With r2SCAN+rVV10, we obtain for BaSrI4 in Imma a calculated Eg (direct) of 4.13 eV.

Calculations on Na5Cr2Nb3O10 in #156 with r2SCAN yield a calculated Eg (direct) of 1.36 eV.

Calculations on Cr3Th2O13 in #155 with r2SCAN+U yield a calculated Eg (direct) of 2.60 eV.

With r2SCAN, we obtain for SrPdO2 in #63 a calculated Eg (direct) of 0.99 eV.

Calculations on BaHfTe3 in #62 with HSE06 yield a calculated Eg (direct) of 0.37 eV.

Calculations on SrMgTiO4 in #12 with r2SCAN yield a calculated Eg (direct) of 3.24 eV.

Calculations on Li2NiF6 in #136 with HSE06 yield a calculated Eg (direct) of 4.11 eV.

With r2SCAN, we obtain for Li4Ga3H12(BH4) in #8 a calculated Eg (direct) of 5.46 eV.

With r2SCAN, we obtain for CaS2O7 in P21 a calculated Eg (direct) of 6.59 eV.

Calculations on IrF3 in #167 with r2SCAN yield a calculated Eg (direct) of 1.80 eV.

Calculations on HgF2 in Pnma with HSE06 yield a calculated Eg (direct) of 2.64 eV.

With r2SCAN, we obtain for Cr3OsO6(OH)2 in #12 a calculated Eg (direct) of 0.57 eV.

With HSE06, we obtain for scheelite-type RbTcO4 a calculated Eg (direct) of 4.93 eV.

Calculations on SeS3I in #2 with r2SCAN+rVV10 yield a calculated Eg (direct) of 1.51 eV.

Calculations on KCuF4 in #36 with r2SCAN yield a calculated Eg (direct) of 1.47 eV.

With HSE06, we obtain for AgYTe2 in P-421m a calculated Eg (direct) of 1.49 eV.